Simulation summary

Crystal	Space group	Case	Method	Remark	Result	lab value
silicon-III	-	-	HSEsol	-	calculated bandgap energy 0.00 eV	band gap = 0.03 eV (BC8, direct)
CuAl₄InO₈	R3m	-	r2SCAN+D3(BJ)	-	formation energy -2.60 eV per atom	-
ScInN₂	R3̄m	-	PBEsol	-	average volume per atom 11.9 Å³/atom	-
WVSiGe	Pmm2	-	r2SCAN	-	density of states within about 0.2 eV of the Fermi energy 0.596 states/eV per atom	-
NbRuNiCu	Pmmm	-	PBEsol+DMFT	-	highest long-lived on-site d-electron moment in the paramagnetic (PM) phase 0.097 Bohr magnetons; largest instantaneous d-shell magnetic moment 1.721 Bohr magnetons; mass enhancement m*/m 1.158	-
K₂PtSeS	C2/c	-	PBEsol	doubtful: two programs disagree under PBEsol	directional harmonic mean hole mass ⟨1/m_h*⟩⁻¹ 1.325 m0	-
TaCu	P6̄m2	-	vdW-DF	-	formation energy 0.24 eV per atom	-
Ga₄AlAs₂Bi₃	Imm2	-	PBEsol	-	Debye temperature Θ_D from the average sound velocity 223.7 K	-
AgPt₃	Pmmm	-	vdW-DF-C09	-	calculated bandgap energy 0.00 eV	-
InGa₃P₃As	R3m	-0.5% biaxial strain in the (0001) plane	HSE06	-	out-of-plane strain normal to (0001) 0.229 %	-
HfZr₂RuN₄	P6̄m2	on the lattice of HfZr2TiN4	PBEsol	-	density of states within about 0.2 eV of the Fermi energy 0.511 states/eV per atom	-
CuInGe₂O₆	R3	-	HISS	-	average volume per atom 9.8 Å³/atom	-
KLaHf2O6	P4/mmm	-	DD-r2SCANH	-	calculated bandgap energy 5.83 eV	-
RuPt₃	Cmmm	-	PBEsol	-	formation energy 0.06 eV per atom	-
RhPt	Pmmn	-	rSCAN	-	formation energy -0.02 eV per atom	-
ScZrP₂	R3̄m	-	PBEsol	-	electron-phonon resistivity at 300 K 18.1 micro-ohm cm	-